Computed values

We ran HISS on a Si vacancy near the interface between SiO2 and relaxed Si0.5Ge0.5(001) (4.9 Å deep on the Si0.5Ge0.5 side of interface 2, 2 Ge + 2 Si nearest neighbours, EF = E_VBM(Si0.5Ge0.5), referenced to elemental Si) (remark: one site in one model; a nearby site is lower; a lower state of another sort isn't counted; not checked against measurements) and found that its defect formation energy in charge state -1 is 4.14 eV.
When a C atom (bonded to 3 H and N; one of 6 alike) of intact adsorbed SiH(NMe2)3 on bare TiO2 anatase (101) surface (θ = 0.86 nm⁻²) is calculated with HSE06 ΔSCF on r2SCAN+rVV10 geometries (remark: its lab check passed, but had no case like this; at best metastable, as a reacted form is lower), the EB(C 1s) (adsorbate-free surface E_vac = 0, calibrated to one experimental line) is 290.91 eV.
When polar orthorhombic (Pca21) HfO2 with Sr on 6.25% of the cation sites and Ta on 12.5% of the cation sites (fully relaxed, one Hf26Ta4Sr2O64 special quasirandom structure (SQS), single-domain, x_1 along the long axis and x_3 along P, with P referenced to fluorite) is calculated with r2SCAN+rVV10 (remark: not checked against measurements), the e33 is -1.18 C m⁻², the e31 is -2.04 C m⁻², the e32 is -1.64 C m⁻², the e15 is -0.18 C m⁻² and the e24 is 0.79 C m⁻².
We ran rev-vdW-DF2//r2SCAN+rVV10 on the reaction Sn(py)* + 4 F* → Sn vacancy + SnF4(py)(g) (py = pyridine) at a top Sn atom (originally bonded to 5 O and 1 F) on fluorinated rutile SnO2(110) slab with 9.3 surface F per nm² (periodic surface cell, 1.29 nm² in area) (remark: not checked against measurements; a state may be metastable; sensitive to the slab's thickness) and found that its etch product desorption energy is 3.08 eV.
When F_O–Ga_Hf in HZO in No. 7 (polar orthorhombic phase, Hf and Zr in alternate (001) planes, charge -1, spin 1/2, on the O site with 2 Hf and 1 Zr at a mean 2.11 Å, about C1 symmetry, nucleus: O with 1 Ga at 2.00 Å and 2 Zr at 2.01 to 2.12 Å, 2.0 Å from the atom with the most spin) is calculated with PBEsol on HSE06 geometries (remark: this charge is never the stable one), the isotropic hyperfine parameter a for ¹⁷O is -47.6 MHz, the ¹⁷O dipolar hyperfine coupling T (A∥ = a_iso + 2T) is -5.75 MHz, the CQ(¹⁷O) is -2.48 MHz and the atomic spin population (Voronoi partitioning) is 0.046 electrons.
We ran r2SCAN on interstitial B in the coincidence interface between Ta-terminated WC-type TaN(0001) and Si-terminated NiSi2(111) (area per solute 0.88 nm², supercell with 7:12 surface cells, rotation angle 10.9°, in-plane strains in TaN of -1% and -1%) (remark: this method missed its lab check; an idealized interface, with no sites tried inside the TaN; the fracture surfaces are metastable; the host has moments that may be an artifact; the conductor would break within itself first; a host atom has crossed to the other face) and found that its Rice-Wang change in work of separation per solute atom, solute on the TaN fracture surface (negative if embrittling) is -0.81 eV and its areal change in work of separation caused by the solute (negative if embrittling), solute on the TaN fracture surface is -0.15 J m⁻².
We ran HSE06 on r2SCAN geometries on an O atom (bonded to 4 In; 3.32 Å from the defect) at an O vacancy (charge 0; the missing O was bonded to 4 In; nearest metals In at 1.9 Å, In at 2.0 Å, In at 2.4 Å, In at 2.5 Å and In at 3.6 Å) in amorphous-phase In2O3 (remark: such values missed their lab check; a learned potential made the glass; it may ionize in a larger cell) and found that its nuclear quadrupole coupling constant C_Q of ¹⁷O is 1.51 MHz.
We ran rev-vdW-DF2//r2SCAN+rVV10 on the reaction N2H4 → NHNH2* + H* (dissociative adsorption) on pristine GaN(10-10) surface (slab model with a 0.99 nm² lateral cell) (remark: not checked against measurements) and found that its binding energy before reaction (negative if bound) is -1.97 eV, its ΔE_rxn from the separated reactants to the product is -2.38 eV and its reaction energy at the most stable site found, from separated reactants to product is -2.84 eV.